We ran transition-state theory on r2SCAN+rVV10 with PBEsol's prefactor on a single Cu adatom at an A-type step on Cu(111) with 50% W in the edge row, at every other site (remark: this method missed its lab check on barriers; the slab's magnetism may be an artefact; the added element's arrangement is assumed; the prefactor is assumed, and may be tenfold off) and found that its frequency per pathway of exchange descent at the step edge at 25 °C is 8.4e+09 s⁻¹, its frequency per pathway of exchange descent at the step edge at 100 °C is 2.5e+10 s⁻¹ and its frequency per pathway of exchange descent at the step edge at 250 °C is 9e+10 s⁻¹.
When a single Rh adatom at a B step (with a triangular microfacet), with Ru in every second site of its edge, of Rh(111) is calculated with transition-state theory on PBEsol (remark: the same calculation in r2SCAN+rVV10 missed its lab check on barriers; the added element's arrangement is assumed; the prefactor is assumed, and may be tenfold off), the frequency per pathway of exchange descent at the step edge at 25 °C is 680000 s⁻¹, the frequency per pathway of exchange descent at the step edge at 100 °C is 1.4e+07 s⁻¹, the frequency per pathway of exchange descent at the step edge at 250 °C is 4.4e+08 s⁻¹ and the frequency per pathway of exchange descent at the step edge at 400 °C is 3e+09 s⁻¹.
We ran transition-state theory on r2SCAN+rVV10 on an isolated Ir adatom at an Mg-alloyed B-type step edge on Ir(111) (Mg in alternate edge sites) (remark: this method missed its lab check on barriers; the adatom is metastable, as it's lower once it enters or rearranges the surface; the program warned about an electronic state; the added element's arrangement is assumed; the prefactor is assumed, and may be tenfold off) and found that its frequency per pathway of exchange descent at the step edge at 25 °C is 88000 s⁻¹, its frequency per pathway of exchange descent at the step edge at 100 °C is 2.7e+06 s⁻¹, its frequency per pathway of exchange descent at the step edge at 250 °C is 1.4e+08 s⁻¹ and its frequency per pathway of exchange descent at the step edge at 400 °C is 1.2e+09 s⁻¹.
We ran transition-state theory on RPBE with r2SCAN+rVV10's prefactor on a stepped Mo(110) surface with a single Ta adatom at a close-packed step (remark: the same calculation in r2SCAN+rVV10 missed its lab check on barriers; the prefactor is assumed, and may be tenfold off) and found that its frequency per pathway of exchange descent at the step edge at 25 °C is 4.2 s⁻¹, its frequency per pathway of exchange descent at the step edge at 100 °C is 870 s⁻¹, its frequency per pathway of exchange descent at the step edge at 250 °C is 380000 s⁻¹ and its frequency per pathway of exchange descent at the step edge at 400 °C is 1.1e+07 s⁻¹.
We ran transition-state theory on RPBE with PBEsol's prefactor on the Ir monomer at an A step (square microfacet) on Ru(0001) (remark: the same calculation in r2SCAN+rVV10 missed its lab check on barriers; the prefactor is assumed, and may be tenfold off) and found that its frequency per pathway of exchange descent at the step edge at 25 °C is 1800 s⁻¹, its frequency per pathway of exchange descent at the step edge at 100 °C is 130000 s⁻¹, its frequency per pathway of exchange descent at the step edge at 250 °C is 1.6e+07 s⁻¹ and its frequency per pathway of exchange descent at the step edge at 400 °C is 2.3e+08 s⁻¹.